Simulation summary

crystal, space group, system, theory, remark, net spin within the atom's Voronoi cell [electrons]
monoclinic hafnium dioxide, P21/c, "S on the O site, charge -1, spin 1/2, on the O site with 3 Hf at a mean 2.08 Å, about C1 symmetry, nucleus: Hf with 7 O at 2.06 to 2.27 Å, 3.13 Å from the atom with the most spin", PBEsol on HSE06 geometries, -, 0.151
diamond cubic Si, Fd-3m, "N on Si's site next to interstitial O, charge 0, spin 1/2, about C1 symmetry, nucleus: Si with 4 Si at 2.35 to 2.36 Å, 3.74 Å from the atom with the most spin", r²SCAN on HSE06 geometries, -, 0.036
zincblende indium(III) phosphide, F-43m, "P vacancy, charge +2, spin 1/2, about C3v symmetry, nucleus: P with 4 In at 2.51 to 2.59 Å, 5.05 Å from the atom with the most spin, mean of 3 alike", DD-PBE0 on HSE06 geometries, this charge is never the stable one, 0.017
4H-SiC, P63mc, "N on C's site next to a vacancy of Si, 4H polytype, charge -2, spin 1/2, on the hexagonal site of C and the quasi-cubic site of Si, about C1 symmetry, nucleus: Si with 4 C at 1.83 to 1.90 Å, 1.83 Å from the atom with the most spin, the lower in isotropic coupling's size of 2 such", PBEsol on HSE06 geometries, -, 0.012